formula; space group; functional; electron-phonon resistivity at 300 K [μΩ·cm]
tetragonal Ru2BaP2; I4/mmm; r²SCAN; 21.0
hexagonal ZnCuPdMg3Y3; P-6; r²SCAN; 40.0
hexagonal TiLa3Sb5; P63/mcm; r²SCAN; 49.0
tetragonal ZnPd4Sr2Si3; P-4m2; r²SCAN; 40.0